Computed values

r2SCAN gives Bi replacing Sb (BiSb) (site 1 of 2) in Ti11Sb5 (No. 5) (1 of 10 replaced) a DOS near E_F (about ±0.4 eV) of 0.937 states/eV per atom. rMS-RPBEl gives P replacing Ge (PGe) (site 5 of 5) in Sn6CGe5 (No. 1) (1 of 10 replaced) a DOS near E_F (about ±0.4 eV) of 0.209 states/eV per atom. LDA predicts that YNi2GeP (No. 107) has a DOS near E_F (about ±0.4 eV) of 0.517 states/eV per atom. r2SCAN predicts that a neutral missing Al atom (VAl) (2-fold site) in CoAl5 (No. 140) (calculated in a cell of 24 atoms) has a DOS near E_F (about ±0.4 eV) of 0.387 states/eV per atom. HSE06 predicts that Ba6GaSb2 (No. 157) has a DOS near E_F (about ±0.4 eV) of 0.850 states/eV per atom. LDA gives a neutral Ga-on-Au antisite defect (GaAu) in TiAuZnGa (No. 47) (calculated in a cell of 32 atoms) a DOS near E_F (about ±0.4 eV) of 0.573 states/eV per atom. r2SCAN gives a neutral missing Sc atom (VSc) (site 3 of 3) in Sc5Ag4In (No. 123) (calculated in a cell of 40 atoms) a DOS near E_F (about ±0.4 eV) of 0.818 states/eV per atom. r2SCAN gives Ti4PbSiN2 (No. 10) (remark: doubtful: the cells may differ in a second way, such as a distortion that only some of them made, so their differences needn't come from the stated change) a DOS near E_F (about ±0.4 eV) of 0.541 states/eV per atom and an enthalpy of mixing ΔH_mix from the R-3m end members Ti2PbN and Ti2SiN of 44.37 meV per atom. optB88-vdW predicts that MoReSn2S8 (No. 187) has a DOS near E_F (about ±0.4 eV) of 0.249 states/eV per atom. HSE06 predicts that RbF2 (No. 139) has a DOS near E_F (about ±0.4 eV) of 0.833 states/eV per atom. r²SCAN+SOC gives Y2Pt3CuGe4 (No. 115) a DOS near E_F (about ±0.4 eV) of 0.398 states/eV per atom. r2SCAN gives Ag substituting for Mo in Mo2GaC MAX phase (P63/mmc) (6.25% Ag) a DOS near E_F (about ±0.4 eV) of 0.519 states/eV per atom. r²SCAN+SOC predicts that a neutral missing Pt atom (VPt) (site 2 of 4) in Pt9Zn2In (No. 123) (calculated in a cell of 24 atoms) has a DOS near E_F (about ±0.4 eV) of 0.717 states/eV per atom. r2SCAN predicts that a neutral missing Al atom (VAl) in Mg2NiAl3 (No. 194) (calculated in a cell of 36 atoms) has a DOS near E_F (about ±0.4 eV) of 0.310 states/eV per atom. SG4 predicts that CaCo2Ga3 (No. 63) has a DOS near E_F (about ±0.4 eV) of 0.695 states/eV per atom. PBEsol gives Pt replacing Al (PtAl) in β1-Cu3Al (1 of 8 replaced) a DOS near E_F (about ±0.4 eV) of 0.267 states/eV per atom. OFR2 gives Ca4Co4BC3 (No. 107) a DOS near E_F (about ±0.4 eV) of 0.483 states/eV per atom. mBEEF gives Au replacing Cu (AuCu) (4-fold site) in Ca2MgCu3As4 (No. 115) (1 of 12 replaced) a DOS near E_F (about ±0.4 eV) of 0.133 states/eV per atom. HSE06 gives Ge replacing C (GeC) (next to 3 Si and 1 Ti) in NbTi2Si2C5 (No. 156) (1 of 15 replaced) a DOS near E_F (about ±0.4 eV) of 0.245 states/eV per atom. LDA predicts that In replacing Al (InAl) in cubic TiAl3 (1 of 24 replaced) has a DOS near E_F (about ±0.4 eV) of 0.561 states/eV per atom. optB88-vdW gives CaPdRhGe2 (No. 119) a DOS near E_F (about ±0.4 eV) of 0.549 states/eV per atom. PBEsol predicts that In5Bi (No. 155) has a DOS near E_F (about ±0.4 eV) of 0.477 states/eV per atom. HSE06 gives tetragonal Pt3Al (No. 127) a DOS near E_F (about ±0.4 eV) of 0.404 states/eV per atom. r2SCAN gives HfTa2Nb2C5 (C2/m) a DOS near E_F (about ±0.4 eV) of 0.302 states/eV per atom. LDA predicts that a neutral Pd-on-Te antisite defect (PdTe) in PdGeTe (No. 198) (calculated in a cell of 24 atoms) has a DOS near E_F (about ±0.4 eV) of 0.414 states/eV per atom. HSE06 predicts that Ru replacing Ir (RuIr) in Sc2IrAg (No. 123) (1 of 8 replaced) has a DOS near E_F (about ±0.4 eV) of 0.448 states/eV per atom. TM predicts that a neutral Au interstitial in Sr8Pd5Au (I-4) (28-atom cell) has a DOS near E_F (about ±0.4 eV) of 0.480 states/eV per atom. MVS gives a neutral Ru-on-Si antisite defect (RuSi) in Hf2RuSi2 (No. 127) (calculated in a cell of 30 atoms) a DOS near E_F (about ±0.4 eV) of 0.409 states/eV per atom. r²SCAN-L gives Sn substituting for Ga in Ti5Ru4Ga (P4/mmm) (1 in 4) a DOS near E_F (about ±0.4 eV) of 0.671 states/eV per atom. HSE06 gives a neutral missing Yb atom (VYb) in YbIr2 (No. 227) (calculated in a cell of 24 atoms) (remark: doubtful: the average over energy may be far from the value at the Fermi level itself, and can even change the other way) a DOS near E_F (about ±0.4 eV) of 0.513 states/eV per atom. PBEsol predicts that ZrRh3Ge2 (No. 194) has a DOS near E_F (about ±0.4 eV) of 0.354 states/eV per atom, a Hill-averaged shear modulus G_H of 77.89 GPa, an aggregate Young's modulus Y (VRH) of 207.6 GPa, an elastic modulus C11 of 336.1 GPa, an elastic modulus C12 of 184.0 GPa and an elastic modulus C13 of 135.6 GPa. r²SCAN+D3(BJ)-ATM predicts that Ti replacing Y (TiY) (site 3 of 3) in ordered Mg0.5Zn1.5Y (No. 164) (1 of 12 replaced) has a DOS near E_F (about ±0.4 eV) of 0.481 states/eV per atom.